DFT results

* TaNb₃N₄ in Imm2, neutral V_Nb (site 1 of 2), pure-element reservoirs, 32-atom supercell: DFT-r2SCAN defect formation energy 2.41 eV